compound, space group, system, method, result
RuCr3As4, P2/m, -, PET-OMat-S (machine-learned potential), lowest optical-branch frequency at the BZ center (negative for an imaginary mode) -115.0 cm-1
Ni3PdGe2Si2, Pm, +3% [001] uniaxial strain, MACE-MPA-0 (machine-learned potential), cell volume per atom 13.6 A^3/atom
AlGa3P2As2, Cm, -, r2SCAN+D4, theoretical bandgap 1.72 eV
Sb4Se3S3, Pmn21, -2.4% biaxial strain parallel to (010), DFT-LDA, cell volume per atom 24.3 A^3/atom
SbFeO3, R3c, +0.5% biaxial strain parallel to (0001), revTPSS, highest spin moment of any atom 3.764 μ_B
NiCo6Ru, Pm, -, DFT (PBEsol), net magnetic moment μ 1.26 μB/atom
CdZnS2, P3m1, "+2% uniaxial strain along [0001], other dimensions held", Stillinger-Weber (force field), strain energy 3.306 meV per atom; uniaxial tensile stress (negative in compression) 2.263 GPa
TiCa3O5, I4/mcm, -, DFT (PBEsol), mh* (harmonic average over directions) 1.273 mₑ
SiSn, P-3m1, -, DFT (PBE), stiffness matrix element C33 109.0 GPa; stiffness matrix element C44 22.56 GPa; ν_VRH 0.321; empirical Vickers hardness estimate 3.048 GPa; longitudinal wave velocity of the polycrystalline aggregate 4.156 km s⁻¹; vt (polycrystal) 2.136 km s⁻¹
In3CuCo, P3m1, -, MACE-MPA-0 (machine-learned potential), VRH shear modulus G 37.95 GPa; VRH Young's modulus 99.38 GPa; stiffness matrix element C11 128.3 GPa; stiffness matrix element C12 68.26 GPa; stiffness matrix element C13 52.14 GPa; stiffness matrix element C33 184.5 GPa
AlInS3, Cm, "[010] axis strained by -3%, remaining dimensions unchanged", PBE+D3(BJ), static dielectric constant 22.5
stannite SnZnAg2Te4, -, -1.5% [001] uniaxial strain, DFT (PBEsol), cell volume per atom 30.9 A^3/atom